First-principles data

compound & symmetry & system & method & remark & result & measured \\
\hline
rock-salt barium monoxide & - & - & r²SCAN & - & E$_f$ -2.76 eV atom⁻¹ & formation enthalpy = -133.4 kcal/mol (heat of oxidation per mole of metal) \\
Ca3AsBr3 & Pm-3m & (310) surface, ending in Br (out of CaAsBr) over half a plane of Ca2Br2, Br (out of CaAsBr) and Ca2Br2, from the bulk band edges & r2SCAN+rVV10 & - & electron affinity (EA) 2.88 eV & - \\
(10$\bar{1}$0)-oriented CoWP$_2$ surface & P6$_3$/mmc, No. 194 & P termination above WCo & r²SCAN & - & isotropic surface stress f (tensile positive) 0.3 N/m & - \\
Co$_2$N (dicobalt nitride) & Pnnm, No. 58 & (010) surface, half a plane of N termination above Co & r²SCAN & - & isotropic surface stress f (tensile positive) 0.5 N/m & - \\
As2SO6 & P21212 & interstitial As, in the growth that favours it most & r2SCAN+rVV10 with HSE06 band edges & further charges may be stable & ΔH$_f$ (E$_F$ = E$_{VBM}$ + E$_g$/2) 3.18 eV & - \\
(11$\bar{2}$0)-oriented In$_4$PdRh$_3$ surface & R$\bar{3}$m, No. 166 & In4PdRh3 termination above In4PdRh3 & r²SCAN & - & electron work function 4.66 eV & - \\
(111)-oriented half-Heusler titanium cobalt antimonide surface & F$\bar{4}$3m, No. 216 & Ti termination above Co, from the bulk band edges & HSE06 & - & electron affinity (EA) 2.90 eV & - \\
(011)-oriented Al$_5$AuPtBa surface & Imm2, No. 44 & half a plane of Ba termination above Al & r²SCAN & - & electron work function 2.60 eV & - \\
petedunnite (ZnCaSi$_2$O$_6$) & - & (010) surface, half a plane of O termination above Ca, from the bulk band edges & r²SCAN & - & electron affinity (EA) 2.37 eV & - \\
Cd$_2$HgTe$_3$ & Cmc2$_1$, No. 36 & mercury monovacancy (V$_\text{Hg}$), growth conditions giving the lowest defect formation energy & r2SCAN+rVV10 with HSE06 band edges & - & formation energy (charge +3, Fermi level at VBM) 2.10 eV; formation energy (charge +2, Fermi level at VBM) 1.77 eV; formation energy (charge +1, Fermi level at VBM) 2.50 eV; formation energy (charge 0, Fermi level at VBM) 1.73 eV; formation energy (charge -1, Fermi level at VBM) 1.93 eV; formation energy (charge -2, Fermi level at VBM) 2.16 eV & - \\
Ti$_7$SiN$_8$ & Fm$\bar{3}$m, No. 225 & neutral silicon monovacancy (V$_\text{Si}$), Si-rich limit & r²SCAN & - & defect formation enthalpy ΔH$_f$ -2.03 eV & - \\
Zn2P2S6 & C2/m & (001) surface, ending in 3 S over P & r2SCAN+rVV10 & - & E$_{surf}$ 0.14 J m⁻² & - \\